Zn2TeO5 (Pna21) by DFT (r2SCAN) → crystal density 6.34 g/cm3, ΔE vs. competing phases 86 meV/atom, cohesive energy (E_coh) 3.73 eV/atom
ThBa₃S₇ (Imm2, orthorhombic) by r²SCAN+rVV10 → crystal density 4.65 g/cm3, ΔE vs. competing phases -7 meV/atom, cohesive energy (E_coh) 5.19 eV/atom
NaSbS2 (C2/m) by r²SCAN+rVV10 → crystal density 3.79 g/cm3, ΔE vs. competing phases 22 meV/atom, cohesive energy (E_coh) 3.31 eV/atom; vs observed: NaSbS2 (β, NaCl type, high-temperature modification, Fm-3m): density = 3.6 g/cm³ (X-ray density)
TaTiC₂ (R-3m, rhombohedral) by DFT (r2SCAN) → crystal density 9.86 g/cm3, ΔE vs. competing phases 10 meV/atom, cohesive energy (E_coh) 7.86 eV/atom, Fermi-level density of states 0.28 per eV per atom